Calculated properties

- δ-strontium metasilicate, barium-for-strontium substitution (site 3 of 3), on 1 of 6 sublattice sites: r2SCAN+rVV10 substitutional energy -0.06 eV
- monoclinic CoAl7 (P2/m, monoclinic), gallium-for-aluminum substitution (site 2 of 5), on 1 of 28 sublattice sites: revTPSS (remark: doubtful: it includes the strain energy of another functional's geometry) substitutional energy -0.07 eV
- BaPd2Al3 (Cmcm), Au substituting for Pd, 1 in 8: optB88-vdW (remark: doubtful: it includes the strain energy of another functional's geometry) substitutional energy 0.54 eV
- cubic Pd7Au (Fm-3m, cubic), platinum-for-palladium substitution (next to 2 Au and 10 Pd), on 1 of 28 sublattice sites: HSE06 substitutional energy 0.03 eV
- Cu2CoTi3S8 (R-3m), P substituting for S (next to 1 Cu and 3 Ti), 1 in 16: optPBE-vdW (remark: doubtful: it includes the strain energy of another functional's geometry) substitutional energy 1.59 eV
- monoclinic YPS (P21/m, monoclinic), scandium-for-yttrium substitution, on 1 of 8 sublattice sites: PET-OMat-S (machine-learned potential) substitutional energy 0.92 eV
- orthorhombic La2PtGe3 (Pmm2, orthorhombic), strontium-for-lanthanum substitution (next to 8 Ge and 4 Pt), on 1 of 8 sublattice sites: BEEF-vdW (remark: doubtful: it includes the strain energy of another functional's geometry) substitutional energy 0.69 eV
- brownmillerite-type C2A, zinc-for-aluminum substitution (6-fold site), on 1 of 8 sublattice sites: LDA (remark: doubtful: it includes the strain energy of another functional's geometry) substitutional energy 6.04 eV
- ScRhIn5 (P4/mmm), Nb substituting for Sc, 1 in 4: HSE06 (remark: doubtful: it includes the strain energy of another functional's geometry) substitutional energy 2.10 eV
- tetragonal ordered In0.25Ga0.5Al0.25As (P-42m, tetragonal), tin-for-indium substitution, on 1 of 4 sublattice sites: SCAN+rVV10 (remark: doubtful: it includes the strain energy of another functional's geometry) substitutional energy 1.38 eV
- orthorhombic ordered BaSe0.25Te0.75 (Pmmm, orthorhombic), antimony-for-tellurium substitution (site 2 of 2), on 1 of 12 sublattice sites: optB88-vdW (remark: doubtful: it includes the strain energy of another functional's geometry) substitutional energy 2.53 eV
- trigonal RhSn (P-3m1, trigonal), copper-for-rhodium substitution, on 1 of 18 sublattice sites: PBEsol substitutional energy 0.69 eV
- rhombohedral LaAg8Te6 (R-3, rhombohedral), indium-for-silver substitution (7-fold site), on 1 of 16 sublattice sites: PET-MAD-S 1.6 (machine-learned potential) substitutional energy -0.77 eV
- tetragonal MgLaPd2Ga (I-4m2, tetragonal), silicon-for-gallium substitution, on 1 of 5 sublattice sites: PBEsol substitutional energy -0.02 eV
- monoclinic tungsten(IV) chloride (C2/m, monoclinic), bromine-for-chlorine substitution (site 1 of 3), on 1 of 24 sublattice sites: rVV10 substitutional energy 0.37 eV
- TaB (Cmcm), Ag substituting for Ta, 1 in 14: LAK (remark: doubtful: it includes the strain energy of another functional's geometry) substitutional energy 4.73 eV
- monoclinic CaPtAl4 (P21/m, monoclinic), zinc-for-aluminum substitution (4-fold site), on 1 of 16 sublattice sites: PET-OMat-S (machine-learned potential) substitutional energy 0.53 eV
- monoclinic ordered CuGa0.75Al0.25O2 (P2/m, monoclinic), silver-for-copper substitution (site 1 of 2), on 1 of 8 sublattice sites: PBEsol substitutional energy 0.52 eV
- trigonal ordered SnS0.75Se1.25 (P3m1, trigonal), phosphorus-for-selenium substitution (site 2 of 5), on 1 of 15 sublattice sites: HSE06+D3(BJ) (remark: doubtful: it includes the strain energy of another functional's geometry) substitutional energy 2.23 eV
- orthorhombic CuAlSTe (I212121, orthorhombic), cadmium-for-aluminum substitution, on 1 of 8 sublattice sites: N12 (remark: doubtful: it includes the strain energy of another functional's geometry) substitutional energy 0.82 eV
- trigonal Ba5V5O14 (P-3m1, trigonal), lutetium-for-barium substitution (9-fold site), on 1 of 5 sublattice sites: PBEsol substitutional energy 1.39 eV
- Heusler HfAu2In, lead-for-indium substitution, on 1 of 8 sublattice sites: HSE06 substitutional energy 1.38 eV
- scheelite-type zirconium(IV) silicate, carbon-for-oxygen substitution, on 1 of 16 sublattice sites: AM05 (remark: doubtful: it includes the strain energy of another functional's geometry) substitutional energy 8.68 eV
- YCu6O8 (Fm-3m), N substituting for O, 1 in 32: HSE06 (remark: doubtful: it includes the strain energy of another functional's geometry) substitutional energy 3.61 eV
- orthorhombic SrCaPb (Pnma, orthorhombic), indium-for-lead substitution, on 1 of 8 sublattice sites: r2SCAN substitutional energy 1.14 eV
- rhombohedral SrMgAuAg (R3m, rhombohedral), hafnium-for-strontium substitution, on 1 of 13 sublattice sites: PBEsol substitutional energy 1.65 eV
- rhombohedral ordered Mg0.5Zn0.5Se0.5Te0.5 (R3m, rhombohedral), phosphorus-for-selenium substitution, on 1 of 16 sublattice sites: PBEsol substitutional energy 2.34 eV
- rhombohedral CaNi4O8 (R-3m, rhombohedral), cobalt-for-nickel substitution (site 1 of 2), on 1 of 8 sublattice sites: PBEsol substitutional energy -1.00 eV
- trigonal diplatinum silicide (P31m, trigonal), chromium-for-silicon substitution (site 1 of 2), on 1 of 9 sublattice sites: PBEsol substitutional energy 2.86 eV
- monoclinic La2MoO6 (P21/c, monoclinic), vanadium-for-molybdenum substitution, on 1 of 4 sublattice sites: WC (remark: doubtful: it includes the strain energy of another functional's geometry) substitutional energy 0.48 eV
- hexagonal WAl5 (P6322, hexagonal), molybdenum-for-aluminum substitution (site 3 of 3), on 1 of 30 sublattice sites: PET-OMat-S (machine-learned potential) substitutional energy 0.56 eV
- MgGeP2 (I-42d), Mo substituting for Ge, 1 in 10: PBEsol substitutional energy 1.25 eV